{"formula": "TiPtSi₂", "sg": "Pmn2₁", "case": "(001) plane strained biaxially by +0.75%", "xc": "DFT (PBE)", "density of states within about 0.2 eV of the Fermi energy [states/eV per atom]": 0.440, "strain energy per atom [meV/atom]": 1.183, "average in-plane stress (tensile positive) [GPa]": 1.791}